Calculated properties

Within optB88-vdW//rev-vdW-DF2, the reaction cyclo[C(CH)CCHCHCH]* → cyclo[C(CH)CCCHCH]* + H* on Si-terminated IrSi(011) (axes b < a < c) (remark: the same calculation in rev-vdW-DF2 missed its lab check) is found to have an activation energy from the adsorbed reactant of 1.20 eV.
The reaction MoCl5 → MoCl4* + Cl* at a full inhibitor layer of isopropanol (bound by iPrOH → C3H7O* + ½ H2; 3.9 per nm²), less one molecule per cell, on bare Mo(110) (1.54 nm² cell, gas at 10 Pa) was studied in transition-state theory on r2SCAN+rVV10 (remark: not checked against measurements; an unconfirmed saddle; other bonds change too; the inhibitors move aside, over an unknown barrier; with estimated vibrations), where its log10(r_net / s⁻¹) per site at 250 °C, competing reactions neglected equals 4.1, its log10(r_net / s⁻¹) per site at 400 °C, competing reactions neglected equals 4.1 and its log10(r_net / s⁻¹) per site at 550 °C, competing reactions neglected equals 4.0.